Crystal; System; Functional; Remark; ¹⁷O quadrupolar coupling constant C_Q [MHz]
amorphous In-Ga-Zn oxide (In:Ga:Zn = 3:1:1); "O atom (bonded to 1 In, 1 Ga and 2 Zn; 2.99 Å from the defect) at an O vacancy holding one H (charge -1; as H on metal; the missing O was bonded to 3 In and 1 Ga; nearest metals Ga at 1.7 Å, In at 2.4 Å, In at 2.6 Å, In at 2.9 Å and In at 3.4 Å)"; HSE06 on r2SCAN geometries; "such values missed their lab check; a learned potential made the glass; it may ionize in a larger cell; metals trap two of the electrons, and in HSE06 such forms are almost never as stable as charge +1; includes a lasting rearrangement of the glass"; -2.73